RuNiGeSi [P21], (001) surface, 13.9 Å film
functional: SevenNet-0 (machine-learned potential)
surface energy σ: 1.05 J m⁻²

Ru2Rh2Co5Pt [C2/m]
functional: MACE-MPA-0 (machine-learned potential)
volume: 13.0 A^3/atom

CsAgZrF6 [P312, no. 149], neutral Vac_F, simulation box of 54 atoms
functional: r2SCAN+D3(BJ)-ATM
M_tot per cell: 1 μB
maximum local spin moment: 0.130 μB

HfTiC2, (100) film, about 10 Å thick ({110} on the underlying cubic axes)
functional: HSE
electronic density of states near the Fermi level (within about 0.2 eV): 0.232 states/eV per atom

HfNbCSn, film with its surfaces parallel to the (10-10) planes, film thickness ~8 Å
functional: GGA-PBEsol
electronic density of states near the Fermi level (within about 0.2 eV): 0.716 states/eV per atom

YScPt2 [Fm-3m, no. 225]
functional: r²SCAN
lattice parameter a: 6.779 Å

Ag2Te2Se [P-1, no. 2], Cl_Te, 1 out of 14
functional: MS-B86bl
electronic density of states near the Fermi level (within about 0.4 eV): 0.453 states/eV per atom

Y3FeAl3Si2 [P-62m, no. 189]
functional: LDA
electronic density of states near the Fermi level (within about 0.4 eV): 0.524 states/eV per atom

(010)-oriented BeCuGaSe3 surface [Cm, no. 8], 7.7 Å slab
functional: r²SCAN
calculated band-gap energy: 1.77 eV

In5N3As2 [R-3m], (11-20) surface, 3.5 Å film
functional: GGA-PBEsol
surface energy σ: 0.42 J m⁻²

K2LiRhF6 [Fm-3m, no. 225]
functional: GGA-PBEsol
formation energy: -2.43 eV atom⁻¹

Np4S3O [Pm-3m, no. 221]
functional: GGA-PBEsol
calculated band-gap energy: 0.00 eV

Rb2PdF2Cl2 [Cmmm, no. 65], S_Cl, 1 out of 8
functional: r2SCAN+D3(BJ)-ATM
calculated max. energy gap near E_F: 0.749 eV
calculated energy of the lowest unoccupied state relative to the highest occupied state: 0.749 eV

(100)-oriented WRuNi2 surface [I4/mmm, no. 139], 7.3 Å slab
functional: GGA-PBEsol
surface energy σ: 3.01 J m⁻²

Ca2Hf3O8 [C2/m]
functional: MACE-MPA-0 (machine-learned potential)
wavenumber of the lowest-lying optical phonon at the Brillouin zone centre (negative if imaginary): 90.32 cm⁻¹

(11-20)-oriented Ca2SnTe3 surface [P-3m1, no. 164], 13.4 Å slab
functional: GGA-PBEsol
surface energy σ: 0.54 J m⁻²

(110)-oriented HfTi2AlN surface [Cmcm, no. 63], 8.9 Å slab
functional: HSE
remark: doubtful: it includes the strain energy of another functional's geometry
surface energy σ: 2.46 J m⁻²

ZrRuRhGa [F-43m, no. 216], W_Zr, 1 out of 8
functional: GGA-PBEsol
substitution energy E_sub: 2.44 eV

CdHgZn2Te4 [Cm, no. 8]
functional: GGA-PBEsol
electron effective mass: 0.04 m₀

Mg4RhCu [I422]
functional: r²SCAN
formation energy: -0.29 eV atom⁻¹

(110)-oriented YScInAl surface [F-43m, no. 216], 5.0 Å slab
functional: MACE-MPA-0 (machine-learned potential)
surface energy σ: 0.88 J m⁻²

silver bromide, film with its surfaces parallel to the (110) planes, t ≈ 14 Å, outermost Ag atoms replaced with Cs
functional: GGA-PBEsol
mean distance to the closest neighbouring atom: 2.899 Å
distance between the outermost atomic planes: 16.91 Å
first-neighbor distance from a substitutional site to the film's host atoms: 3.156 Å

cinnabar mercury telluride, As_Hg, 1 out of 12
functional: HSE
remark: doubtful: it includes the strain energy of another functional's geometry
substitution energy E_sub: 1.69 eV

Ru11Rh3 [P3m1, no. 156]
functional: HSE
elastic tensor component C33: 684.4 GPa
elastic tensor component C44: 148.7 GPa
Poisson's ratio from the Hill-averaged bulk and shear moduli: 0.277